According to rev-vdW-DF2, the ScTi2Zn6 (10-10) surface (P6/mmm, no. 191) (12.7 Å film) (remark: doubtful: it includes the strain energy of another functional's geometry) has a surface energy of 1.7 J/m². At the HSE12s+SOC level, a (101) film of Mg3RhAg2 (about 9 Å thick (on the ordered crystal's own axes)) (remark: doubtful) shows a density of states within about 0.2 eV of the Fermi level of 0.350 states/eV per atom. At the AM05 level, Li substituting for Ag (next to 3 Ag, 12 Au and 1 Sr) in SrAu8Ag3 (Cm) (1 in 9) shows a density of states within about 0.4 eV of the Fermi level of 0.248 states/eV per atom. At the EV93 level, the GdAl2Si2 (11-20) surface (P-3m1, no. 164) (6.3 Å film) shows a work function of 3.6 eV. At the PBEsol level, the Ni5Cu4 (001) surface (I4/mmm, no. 139) (7.0 Å film) shows a work function of 4.9 eV. At the PBEsol level, the WPt5 (010) surface (Cmmm, no. 65) (17.6 Å film) shows a work function of 5.2 eV. At the PBEsol level, Cd_Mg (site 7 of 7) in Mg14ZrAl (Amm2, no. 38) (1.79% Cd) shows a lattice constant a of 10.11 Å, a lattice constant b of 6.153 Å, a lattice constant c of 11.16 Å, a mean distance from the doped site to its 12 nearest neighbours of 3.111 Å and a change in volume per atom of -0.370 %. According to LDA, Cd substituting for Ta in TaCr2 (Fd-3m) (1 in 8) has a density of states within about 0.4 eV of the Fermi level of 0.873 states/eV per atom.